Compound & Space group & Case & Functional & Remark & Result & measured \\
\hline
ZrCr6P4 & P-6m2 & - & r2SCAN & - & volume per atom 12 Å³/atom & - \\
In3Ga3N5As & Cm & S at the N position (S_N) (site 4 of 5), 1-in-15 replacement & HSE12s & - & electronic density of states near the Fermi level (within about 0.4 eV) 0.057 states/eV per atom & - \\
GaAl3P2As2 & Amm2 & neutral P on the Ga site (P_Ga), 32-atom supercell & HSE06 & - & calculated largest energy gap near the Fermi level 0.629 eV; calculated E_LUMO − E_HOMO 0.000 eV & - \\
A15 V3Pd & - & As at the Pd position (As_Pd), 1-in-8 replacement & r2SCAN & - & lattice parameter along the a axis 4.772 Å; doped-site bond distance d_avg, averaged over the 12 nearest neighbours 2.617 Å; atomic volume change ΔΩ/Ω0 -0.568 % & - \\
In3Se & R-3m & P at the Se position (P_Se), 1-in-7 replacement & r2SCAN & - & electronic density of states near the Fermi level (within about 0.4 eV) 0.361 states/eV per atom & - \\
Ti3Ga2N(001) & P4_132 & 10.2 Å thick & r2SCAN+rVV10 & - & electronic density of states near the Fermi level (within about 0.2 eV) 0.669 states/eV per atom & - \\
Ag3Al5 & P2/m & neutral Al on the Ag site (Al_Ag) (next to 5 Ag and 7 Al), supercell of 32 atoms, under silver-rich conditions & r2SCAN+rVV10 & - & defect formation energy 0.3 eV & - \\
Rb2Zn2OS2 & C2/m & neutral missing Zn atom (v_Zn), relative to the pure elements, supercell of 28 atoms & HSE06 & doubtful: it includes the strain energy of another functional's geometry & defect formation energy 4.6 eV & - \\
wurtzstannite Cu2ZnSiSe4 & - & Nb at the Si position (Nb_Si), 1-in-4 replacement & DD-PBE0 & - & calculated largest energy gap near the Fermi level 1.072 eV; calculated E_LUMO − E_HOMO 1.072 eV; total spin magnetic moment of the cell 1 μ_B; maximum local spin moment 0.703 μ_B & undoped Cu2ZnSiSe4 (wurtz-stannite, Pmn21): band gap 2.2 eV (300 K, indirect) \\
Fe5Ni6Ge & - & (001) thin film, ~10 Å thick, indexed on the ordered crystal's axes, outermost Fe replaced by Mn & PBEsol & - & average nearest-neighbor distance 2.444 Å; distance between the outermost atomic planes 9.247 Å; nearest-neighbour separation between a substitutional atom and the host film 2.497 Å & - \\
Ca3Cu2Zn2P4 & P-3m1 & neutral missing P atom (v_P) (3-fold site), 33-atom supercell & PBEsol & - & calculated E_LUMO − E_HOMO 0.000 eV & - \\
NaAuPbTe2 & P-1 & Sr at the Pb position (Sr_Pb), 1-in-6 replacement & SevenNet-l3i5 (machine-learned potential) & - & substitution energy E_sub -2.7 eV & - \\